First-principles data

[DFT-r2SCAN] Sr3Fe(CN)3 (space group P-3, #147): enthalpy of formation = -0.65 eV atom⁻¹
[r2SCAN + spin-orbit coupling] Ti5FeRh6 (space group Immm, #71): m_orb(Fe) for M ∥ b = 0.049 μ_B, m_orb(Fe) for M ∥ a = 0.057 μ_B
[DFT-r2SCAN] ScHf2Zn (space group I4/mmm, #139): B0 = 93 GPa
[r2SCAN+rVV10 with HSE06 band edges] tetragonal ZnP2(001)/c-BN(100) interface: Ev(ZnP2) - Ev(BN) = 0.09 eV, Ec(ZnP2) - Ec(BN) = -3.58 eV
[r2SCAN+U] Mn2FeWO6 (space group P1, #1): u_rms(W) along a at 298 K = 0.063 Å, W rms displacement from equilibrium along b, ⟨u_b²⟩^(1/2), at 298 K = 0.065 Å, W c-axis RMS displacement at 298 K = 0.065 Å, u_rms(O) along a at 298 K = 0.081 Å, O rms displacement from equilibrium along b, ⟨u_b²⟩^(1/2), at 298 K = 0.083 Å, O c-axis RMS displacement at 298 K = 0.089 Å
[r2SCAN+rVV10] PbCl3 (space group Pmmn, #59): visible light transmittance of a 10 nm film = 81 %
[DFT-HSE06] RbLi4Cu3F12 (space group Im-3, #204): largest unsigned sphere-projected magnetic moment among copper sites = 0.82 μ_B
[DFT-r2SCAN] YAu2Ga2 (space group I4/mmm): principal EFG component Vzz at the Y site = -0.28 ×10²¹ V/m², principal EFG component Vzz at the Au site = -4.91 ×10²¹ V/m², asymmetry parameter η of the Au EFG tensor = 0.00, absolute value of the nuclear quadrupole coupling constant of gold = 65.0 MHz, highest NQR transition frequency for Au = 32.5 MHz
[r2SCAN with HSE06 band edges] ordered Hf0.75Zr0.25O2 (space group P-1, #2), Mn incorporated on the Hf sublattice, site 2i at 0.22 0.21 0.98 (remark: further charges may be stable): E(+3/+1) - E_VBM = 0.07 eV, E_CBM - E(+3/+1) = 5.45 eV, E(+1/0) - E_VBM = 0.67 eV, E_CBM - E(+1/0) = 4.84 eV, E(0/−1) - E_VBM = 2.44 eV, E_CBM - E(0/−1) = 3.07 eV
[DFT-r2SCAN] monoclinic HfO2, W incorporated on the Hf sublattice neighboring a native O interstitial (remark: W_Hf–O_i(+2) is lower with its parts further apart): E(+4/+2) - E_VBM = -0.17 eV
[DFT-r2SCAN] Y2ZnS (space group Cmcm, #63): energy of the lowest-lying plasmon = 13.48 eV
[r2SCAN + spin-orbit coupling] CrFe5Ni6 (space group C2/m, #12): magnetic anisotropy energy density = 0.20 MJ/m³, magneto-crystalline anisotropy energy E_MCA = 0.014 meV per magnetic atom, magnetic anisotropy field HK = 0.40 T, dimensionless magnetic hardness (κ) = 0.39, theoretical maximum energy product = 281 kJ/m³
[r2SCAN + spin-orbit coupling] Fe3NiAl4 (space group P2/m, #10): magnetic anisotropy energy density = 0.048 MJ/m³, magneto-crystalline anisotropy energy E_MCA = 0.0098 meV per magnetic atom
[r2SCAN+U] MgNiW2O8 (space group P1, #1): S_vib(50 K) = 12 J/(mol K)
[r2SCAN with HSE06 band edges] ferroelectric LiNbO3 (space group R3c, #161), La incorporated on the Li sublattice, in the growth that favours it most (remark: further charges may be stable): defect formation enthalpy with the Fermi energy at midgap = -1.05 eV
[r2SCAN+U+rVV10] MnAuBr4 (space group P-1): 3d orbital population per Mn atom (occupied states) = 5.2, occupied Mn 3d band centre relative to the VBM = -3.57 eV, 5d orbital population per Au atom (occupied states) = 9.5, occupied Au 5d band centre relative to the VBM = -3.21 eV, 4p orbital population per Br atom (occupied states) = 5.4, occupied Br 4p band centre relative to the VBM = -2.46 eV
[HSE06 + spin-orbit coupling] half-Heusler TaCoSn (space group F-43m), holes: S (900 K, doping 1e+18 cm⁻³) = 872 μV/K, S (900 K, doping 1e+19 cm⁻³) = 688 μV/K, S (900 K, doping 1e+20 cm⁻³) = 490 μV/K, S (900 K, doping 1e+21 cm⁻³) = 296 μV/K
[DFT-r2SCAN] RhIr3 (space group Pm-3m, #221): principal EFG component Vzz at the Ir site = -2.05 ×10²¹ V/m², asymmetry parameter η of the Ir EFG tensor = 0.00, absolute value of the nuclear quadrupole coupling constant of iridium = 40.5 MHz, highest NQR transition frequency for Ir = 20.3 MHz
[DFT-r2SCAN] CuAu-ordered Ga0.5Al0.5N (space group P-4m2, #115): Ga c-axis RMS displacement at 298 K = 0.056 Å, square root of the mean-square displacement (MSD) of Ga along an axis normal to c at 298 K = 0.056 Å, Al c-axis RMS displacement at 298 K = 0.057 Å, square root of the mean-square displacement (MSD) of Al along an axis normal to c at 298 K = 0.056 Å, N c-axis RMS displacement at 298 K = 0.060 Å, square root of the mean-square displacement (MSD) of N along an axis normal to c at 298 K = 0.060 Å
[DFT-r2SCAN] In6GaSn2 (space group C2/m, #12): distance to the convex hull = 87 meV per atom
[DFT-r2SCAN] NaHgCdF6 (space group Pc): size of the spin moment per mercury atom with spin-orbit interaction included = 0.30 μ_B
[r2SCAN with HSE06 band edges] ordered Cd0.75Zn0.25O (space group Pmn2_1, #31), Mn incorporated on the Zn sublattice (remark: further charges may be stable): E(+3/+2) - E_VBM = 0.62 eV, E_CBM - E(+3/+2) = 0.68 eV, E_CBM - E(+2/+1) = 0.23 eV
[r2SCAN+rVV10] Cs2PbNp2Se6 (space group C2/m, #12): ⟨V_Bader⟩(Cs) = 39.0 Å³, ⟨V_Bader⟩(Pb) = 26.4 Å³, ⟨V_Bader⟩(Np) = 20.6 Å³, ⟨V_Bader⟩(Se) = 37.8 Å³
[r2SCAN+rVV10] RhAuBi6 (space group R-3, #148), 197Au Mössbauer spectrum: ΔEQ(Au) = 1.18 mm/s, principal EFG component Vzz at the Au site = 11.1 ×10²¹ V/m², asymmetry parameter η of the Au EFG tensor = 0.00